Crystal, Case, Functional, Remark, Result
an O vacancy near the interface of amorphous Al2O3 on amorphous InGaZnO4, "5.1 Å into the amorphous Al2O3 from interface 2, at a site bonded to 3 Al", DFT-r2SCAN, one site in one model; shallow levels aren't counted; includes a wider rearrangement of the stack; a lower structure may be missing, charge state stable throughout the band gap of amorphous InGaZnO₄ 2 e
amorphous HfO₂ with 6.7 OH/nm², "(cyclopentadienyl)tris(dimethylamido)hafnium adsorbed on a full inhibitor layer of (dimethylamino)trimethylsilane (bound by SiMe3(NMe2) + H* → SiC3H9* + C2H7N; 2.5 per nm²), 1.19 nm² cell", HSE06-D3(BJ)//r2SCAN+rVV10, not checked against measurements; one patch of a glass that a learned potential made, non-dissociative adsorption energy (negative if bound) -0.96 eV
gas-phase reaction PHMe2 → PMe2 + H, -, PBE0-D3(BJ), -, "bond dissociation enthalpy, ΔH_298 320.0 kJ mol⁻¹; ΔrS(298 K, 1 bar) 115 J/(mol K)"
"SiClN(C(CH₃)(NCH₃))(CH₃)_ad → Me-amd_ad + SiCl_ad at the (100) surface of Ni₂Si (δ phase, Ni-terminated, b < a < c)", "Me-amd: N,N'-dimethylacetamidinate", optB88-vdW//rev-vdW-DF2, not checked against measurements, energy of reaction with all species adsorbed separately 0.28 eV